First-principles data

cubic O3SnSr [Pm-3m, no. 221] was studied in DFT-PBEsol, where its bulk modulus equals 157 GPa.
Within DFT-r2SCAN, wurtzite InSb [P63mc] is found to have a bulk modulus of 42 GPa. Experimentally, InSb (zincblende, F-43m) has a bulk modulus of 47 GPa.
CoMoRuTi [Pmmm, no. 47] was studied in PET-OMat-S (machine-learned potential), where its bulk modulus equals 199 GPa.
AlC3RuTi5 [R3m, no. 160] was studied in MACE-MPA-0 (machine-learned potential), where its bulk modulus equals 173 GPa.
Within PET-OMAD-S+D3(BJ) (machine-learned potential), InLiO8W2 [P2, no. 3] is found to have a bulk modulus of 117 GPa.
AsGa2P [P-4m2, no. 115] (on the lattice of In2PAs) was studied in DFT-PBE, where its bulk modulus equals 18 GPa.
Within SevenNet-0 (machine-learned potential), AuAlTe2 [P3m1] is found to have a bulk modulus of 44 GPa.
Within DFT-PBEsol, Ge7Si [P3m1, no. 156] is found to have a bulk modulus of 71 GPa.
Sr3PSb [Pmm2] was studied in PET-OMAD-S (machine-learned potential), where its bulk modulus equals 27 GPa.
Within SevenNet-0 (machine-learned potential), AsGaInN [I2_12_12_1, no. 24] is found to have a bulk modulus of 62 GPa.
Within DFT (LDA), trigonal Te [P3121] is found to have a bulk modulus of 41 GPa. As measured, it has a bulk modulus of 23 GPa (298 K).
Within PET-MAD-S 1.6 (machine-learned potential), Ge2TaZr [Pmmm, no. 47] is found to have a bulk modulus of 130 GPa.